Simulation summary

compound & symmetry & case & method & remark & result \\
\hline
NbK$_{6}$PSe$_{8}$ & R3 & - & PBE & - & hole mass (harmonic mean over directions) 1.331 m_e \\
AuSiAs & F$\bar{4}$3m & - & PBEsol & without LO-TO splitting & highest zone-center phonon frequency 179 cm⁻¹ \\
MgZnS2 & Cm & -1.2% biaxial strain in the (001) plane & r2SCAN & - & energy relative to the unstrained cell 2.505 meV/atom; mean in-plane stress, positive in tension -1.565 GPa \\
dichromium triselenide (Cr$_{2}$Se$_{3}$) & R$\bar{3}$ & +2.25% [0001] uniaxial strain, lateral dimensions fixed & LDA & - & net magnetic moment 0.00 μB per atom \\